NaTl2AsCl6 (R-3) by r2SCAN+rVV10 -> average Bader volume per Na atom 8.6 Å³, average Bader volume per Tl atom 31.8 Å³, average Bader volume per As atom 13.5 Å³, average Bader volume per Cl atom 29.9 Å³